Simulation summary

optB88-vdW gives a sheet of CdGeBrCl5 (remark: doubtful: it includes the strain energy of another functional's geometry) an E_mix (reference: CdGeBr6 and CdGeCl6 sheets of the same type) of 0.784 meV atom⁻¹.

DFT (PBE) predicts that a sheet of CdGeBr4Cl2 (remark: doubtful: it includes the strain energy of another functional's geometry) has an E_mix (reference: CdGeBr6 and CdGeCl6 sheets of the same type) of 1.517 meV atom⁻¹.